According to r²SCAN+U, Ag₂CuMgF₆ in P2₁/c has a largest local spin moment inside an integration sphere of 0.82 μ_B, an average spin splitting in the highest 1 eV of occupied states of 0.003 eV, an avg. spin splitting (CBM to CBM + 1 eV) of 0.00 eV and a min E(other magnetic orders) − min E(altermagnetic orders) of 0.1 meV per magnetic atom.
According to r2SCAN, ScHf₃Zr₃N₈ in R-3m has a N 2p electron count per atom (filled states) of 4.1 and a centre of gravity of the occupied N 2p states with respect to the Fermi energy of -4.30 eV.